Calculations on the reaction HfCp(NMe2)3 → C11H22HfN3* + H* (by C-H scission; HfCp(NMe2)3 = (cyclopentadienyl)tris(dimethylamido)hafnium) at a full inhibitor layer of acetic acid (bound by AcOH → C2H3O2* + ½ H2; 6.7 per nm²) on bare copper(111) (at a gas pressure of 10 Pa, in a 1.48 nm² simulation cell) with transition-state theory on r²SCAN+rVV10 (remark: not checked against measurements; a product has no bond to the surface, and might desorb; the inhibitors move aside, over an unknown barrier; with estimated vibrations) yield a lg(k_rev/s⁻¹), T = 250 °C of 3.7.
Calculations on the reaction HfCp(NMe2)3 → C11H22HfN3* + H* (by C-H scission; HfCp(NMe2)3 = (cyclopentadienyl)tris(dimethylamido)hafnium) at a full inhibitor layer of 1,2,4-triazole (bound by triazole → C2H3N3*; 2.7 per nm²) on bare tungsten(110) (at a gas pressure of 10 Pa, in a 1.48 nm² simulation cell) with transition-state theory on rev-vdW-DF2//r²SCAN+rVV10 (remark: not checked against measurements; a product has no bond to the surface, and might desorb; with estimated vibrations) yield a lg(k_rev/s⁻¹), T = 250 °C of 11.0.
With transition-state theory on r²SCAN+rVV10, we obtain for the reaction [C6H5N]H* + MoCp2H2 → [C6H5N]MoH(C5H5)2* + H2 (MoCp2H2 = bis(cyclopentadienyl)dihydridomolybdenum) at a full inhibitor layer of aniline (bound by aniline → C6H6N* + ½ H2; 4.5 per nm²), less one molecule per cell, on clean TiN(100) (at a gas pressure of 10 Pa, in a 1.78 nm² simulation cell) (remark: not checked against measurements; a higher saddle may lie on the way; a spectator ligand has slipped on or left its metal; an unconfirmed saddle; other bonds change too; with estimated vibrations) a lg(k_rev/s⁻¹), T = 250 °C of -5.2.
Calculations on the reaction RuO4 → RuO3* + O* at a full inhibitor layer of 1,2,4-triazole (bound by triazole → C2H3N3*; 3.8 per nm²), less one molecule per cell, on bare ruthenium(0001) (at a gas pressure of 10 Pa, in a 1.57 nm² simulation cell) with transition-state theory on r²SCAN+rVV10 (remark: not checked against measurements; from a constrained structure, not a true saddle; with estimated vibrations) yield a lg(k_rev/s⁻¹), T = 250 °C of 8.8 and a log10 of the reaction probability at 250 °C of 0.0.
Calculations on the reaction C6H17N2Si* + H2O → SiMe2(NMe2)2 + OH* at a full inhibitor layer of bis(dimethylamino)dimethylsilane (bound by SiMe2(NMe2)2 → SiC6H17N2* + ½ H2; 2.0 per nm²) on bare molybdenum(110) (at a gas pressure of 10 Pa, in a 1.54 nm² simulation cell) with transition-state theory on optB88-vdW//r²SCAN+rVV10 (remark: r2SCAN+rVV10 missed its lab check on layers' densities and losses; other bonds change too) yield a lg(k_rev/s⁻¹), T = 250 °C of 1.0, an E_a,des of the gaseous product at 250 °C (Arrhenius) of 0.96 eV and a 250 °C desorption rate constant of the gaseous product, as log10(k/s⁻¹) of 11.9.
Calculations on the reaction OH* + Hhfac → hfac* + H2O (Hhfac = hexafluoroacetylacetone (enol)) on amorphous HfO2 with 6.7 OH per nm² (1.19 nm² cell, gas at 10 Pa) with transition-state theory on ωB97M-V//r²SCAN+rVV10 (remark: r2SCAN+rVV10 missed its lab check on sticking probabilities; one patch of a glass that a learned potential made; other bonds change too; with estimated vibrations) yield a lg(k_rev/s⁻¹), T = 250 °C of 5.8.